First-principles data

| Compound | Symmetry | Method | Remark | Formation energy [eV/atom] |
|---|---|---|---|---|
| Ba2Pt2Au2BiAsSb2 | Pm | LDA | doubtful: it includes the strain energy of another functional's geometry | -0.68 |